First-principles data

Calculations on Hf3MoSi2 (P2/m) with PBEsol+DMFT yield a maximum long-time d-shell magnetic moment in the paramagnetic phase of 0.067 Bohr magnetons, a max. instantaneous d moment of 1.649 Bohr magnetons and a quasiparticle mass renormalization of 1.018.
Calculations on AlB4N5 (I-4m2) (+1% uniaxial strain along [110]) with GGA-PBEsol yield an energy difference ΔE with respect to the unstrained lattice of 1.014 meV atom⁻¹ and a uniaxial stress σ (positive in tension) of 5.136 GPa.
With GGA-PBEsol, we obtain for SrMg3SnN4 (Cm) (+0.75% (001) biaxial strain) a softest optical mode frequency at q = 0 (negative if unstable) of 56.32 1/cm.
Calculations on HfN2O6F2 (P-3m1) with r2SCAN+D3(BJ) yield an electron effective mass of 0.85 m_0.